DFT-r2SCAN predicts that LuNi (space group Pm3̄m) has an rms Fermi velocity of 6.96 10⁵ m/s, a plasma frequency for light polarized along a of 6.64 eV, a b-axis plasma frequency of 6.64 eV and a plasma frequency along the c axis of 6.64 eV.